Calculated properties

| Compound | Symmetry | System | Method | Remark | Result |
|---|---|---|---|---|---|
| 4H-SiC | P63mc | P on Si's site next to interstitial F, 4H polytype, charge +1, spin 1/2, on the quasi-cubic site of Si, about C1 symmetry, nucleus: C with 4 Si at 1.87 to 1.89 Å, 2.68 Å from the atom with the most spin | r2SCAN on HSE06 geometries | this charge is never the stable one; in a test radical the isotropic part was over 25% off the all-electron value | isotropic ¹³C hyperfine coupling constant 41.6 MHz; dipolar ¹³C hyperfine coupling constant T (A∥ = a_iso + 2T) 6.31 MHz |
| HfSiO4 | I41/amd | F on O's site next to interstitial H, charge -1, spin 1/2, about C1 symmetry, nucleus: O with 1 Si at 1.65 Å and 2 Hf at 2.16 to 2.22 Å, 4.43 Å from the atom with the most spin | DD-PBE0 on HSE06 geometries | this charge is never the stable one; the sign means little, as η is near 1 | ¹⁷O quadrupole coupling constant 3.34 MHz |
| Ir(hfac)(CO)₂* → Ir(CF₃C(O)CC(CF₃)O)(CO)₂* + H* step on an iridium(111) surface precovered with 15.5 zinc atoms per nm² | - | 1.61 nm² cell, hfac: hexafluoroacetylacetonate | harmonic transition-state theory on RPBE//rev-vdW-DF2 | may be too fast, as any rise to the separated fragments isn't counted; the reactant is unbound in this method, so this means little | log10 of the forward rate constant in s⁻¹ at 200 °C -8.6; log10 of the forward rate constant in s⁻¹ at 300 °C -4.6; log10 of the forward rate constant in s⁻¹ at 400 °C -1.8 |
| gaseous Si(SiH3)2 | - | name: bis(silyl)silicon | binary-encounter-Bethe (BEB) theory on Hartree-Fock orbitals with an ωB97M-V threshold | this method missed its lab check | maximum total electron ionization cross section σ_max 13.1 Å² |